Calculated properties

Compound  Symmetry  Case  Theory  Remark  Result
the gas-phase ion-pair formation e⁻ + ZrF4(CO) → ZrF3(CO)⁺ + F⁻ + e⁻  -  -  PBE0-D3(BJ)//ωB97X-D3(BJ)  not checked against measurements  thermodynamic energy threshold E$_{thr}$ at 0 K 10.26 eV
dimer-reconstructed Si(100)-(2×1) surface with each dimer atom capped by one Br  -  etch step (*Si)2SiBr2 → the surface without it + SiBr2(g) (SiBr2 leaving; once the site has reacted with 1 HBr), cell area 1.18 nm²  r2SCAN+rVV10  this method missed its lab check on desorption; includes the strain of a crowded layer  ΔE to the separated products 2.32 eV; energy change on desorption of the gaseous product 0.54 eV
indium gallium zinc oxide InGaZnO$_{4}$  P2/m, monoclinic  Au replacing Ga (Au$_{\mathrm{Ga}}$), cation-ordered structure, total magnetic moment 1 μB for q = +1 and 0 μB for q = 0  r²SCAN  from an extrapolated curve; such barriers missed their lab check, and real ones can be far lower  electron capture barrier from Marcus theory (initial charge state +1) 0.58 eV; E$_{b}$ (Marcus), hole capture, q = 0 0.14 eV
($\bar{1}$11) crystal plane of beta-phase ZrF$_{4}$, as a surface  -  top Zr atom (originally bonded to 6 F) carrying 1 Cl (the surface has 1 F fewer), cell area 1.80 nm²  r2SCAN+rVV10  -  Bader charge of the Zr atom 2.80 e; outward relaxation of the Zr atom 0.01 Å; minimum bond length of the Zr atom to the surface 1.98 Å; number of unbroken bonds between the Zr atom and the surface 5